DFT results

According to DD-r2SCAN, As_{N}-Nᵢ in α-GaN (spin magnetic moments of 0 and 1 μB in charge states +3 and +2, respectively) (remark: it has rearranged away from the named sites; one charge is never the lowest (negative U); such values missed their lab check) has a relaxation energy (charge +3, from the geometry of charge +2) of 1.64 eV.
At the HISS level, S_{C}-Cᵢ in 4H-SiC (k-type C site, M = 1 μB (q = +3), M = 0 μB (q = +2), metastable structure at q = +2) (remark: the pair isn't bound at some charges; such values missed their lab check) shows a relaxation energy (charge +3, from the geometry of charge +2) of 0.88 eV, a Huang Rhys factor (charge +3, from the geometry of charge +2) of 22, an effective phonon energy (charge +3, along the +3/+2 configuration coordinate) of 38 meV, a relaxation energy (charge +2, from the geometry of charge +3) of 0.67 eV, a Huang Rhys factor (charge +2, from the geometry of charge +3) of 12 and an effective phonon energy (charge +2, along the +3/+2 configuration coordinate) of 50 meV.